DFT results

Compound, Space group, Case, Method, Result
ruthenium (Ru), "P63/mmc, No. 194", "substitutional-interstitial Cu-N pair (Cu on the Ru site), separated by 4.46 Å, 1 host atom adjacent to both, 6 Ru around N, 96-site supercell", DFT (r2SCAN), relaxation volume difference ΔΩ_rel (pair minus sum of isolated defects) -0.3 Å³; greatest distance moved by a host atom 0.14 angstrom; Bader charge on Cu 0.06 e; nearest Cu–Ru separation 2.57 angstrom; Cu off-site displacement 0.06 angstrom; Bader charge on N -1.08 e
copper (Cu), "Fm-3m, No. 225", "pair of substitutional Rh and F atoms on the Cu sublattice, 108-site supercell, 2.97 Å apart on lattice sites 2.53 Å apart, no shared host neighbours", DFT (r2SCAN), relaxation volume difference ΔΩ_rel (pair minus sum of isolated defects) 0.2 Å³; greatest distance moved by a host atom 0.09 angstrom; Bader charge on Rh -0.38 e; nearest Rh–Cu separation 2.55 angstrom; Rh off-site displacement 0.04 angstrom; Bader charge on F -0.75 e